Computed values

Mg2CuO2Cl2 (space group I4/mmm) / rev-vdW-DF2 / V/N 15.0 Å³ per atom
ordered SnS1.5Se0.5 (space group Pmc21), -1.2% uniaxial strain along [010] / PBE+D3(BJ) (remark: doubtful) / effective mass of electrons 0.34 mₑ
WMoS2Te2 (space group P-6m2), -4.5% uniaxial strain along [1-100] / rVV10 / average strain perpendicular to the loading direction 1.069 %
Y2Sc4AlN7 (space group I4mm) / DFT (PBEsol) / V/N 11.9 Å³ per atom